## monoclinic gallium(III) oxide, Al_Ga–Be_Ga center, charge 0, spin 1/2, on the Ga site with 4 O at a mean 1.84 Å and the Ga site with 6 O at a mean 2.00 Å, about C1 symmetry, nucleus: Ga with 6 O at 1.94 to 2.09 Å, 4.2 Å from the atom with the most spin
PBEsol on HSE06 geometries results
⁶⁹Ga nuclear quadrupole coupling eQV_zz/h: 9.01 MHz
Voronoi atomic spin population ρ: 0.000 electrons

## wurtzite gallium(III) nitride, Mn_Ga–Sc_Ga center, charge +2, spin 1, about Cs symmetry, nucleus: Ga with 4 N at 1.92 to 2.08 Å, 3.19 Å from the atom with the most spin
PBEsol on HSE06 geometries results
⁶⁹Ga nuclear quadrupole coupling eQV_zz/h: 33.9 MHz
Voronoi atomic spin population ρ: 0.009 electrons